1. K2HgSe [Fm-3m, No. 225]: r2SCAN+rVV10 volume 30 Å³ per atom
2. Rb2GeSb2 [Ibam, No. 72]: r2SCAN+rVV10 mean Bader charge (Rb) 0.76 e, mean Bader charge (Ge) -0.07 e, mean Bader charge (Sb) -0.72 e